DFT results

[r2SCAN meta-GGA] rhombohedral In2Ti5N3 [R-3m, rhombohedral]: bulk modulus B_0 = 166 GPa